Simulation summary

## BiCdCsBr$_6$ (P312)
DFT-PBEsol results
remark: doubtful
average electron effective mass: 0.90 mₑ

## Zn$_2$HgSSe$_2$ (Imm2)
DFT-PBEsol results
polycrystalline shear wave velocity: 1.947 km s⁻¹
elastic Debye temperature θ$_D$: 228.0 K

## AlFe$_2$ (I4$_1$/amd), (001) slab, 11.2 Å film
DFT-PBEsol results
net magnetization: 1.37 μB per atom

## Ni$_2$PtCo$_3$ (P3m1), (11$\bar{2}$0) slab, 7.7 Å film
DFT-HSE06 results
largest single-site spin moment (m$_{max}$): 2.320 μB

## Al$_3$IrFe$_2$ (P4/mmm), (110) slab, 6.2 Å film
DFT-r2SCAN results
remark: doubtful
vacuum work function: 4.71 eV

## Al$_3$TiZr$_2$ (P6$_3$/mmc), neutral Zr$_{\mathrm{Al}}$, 36-atom cell, from the pure elements
DFT-HSE06 results
remark: doubtful: it includes the strain energy of another functional's geometry
ΔE$_f$: 1.51 eV

## ZnNi$_8$Co$_2$ (C2/m), (100) slab, 12.2 Å film
DFT-r2SCAN results
vacuum work function: 4.37 eV

## Nb$_2$Zr$_2$C$_3$ (R$\bar{3}$m), (11$\bar{2}$0) slab, 8.0 Å film
DFT (LDA) results
vacuum work function: 3.15 eV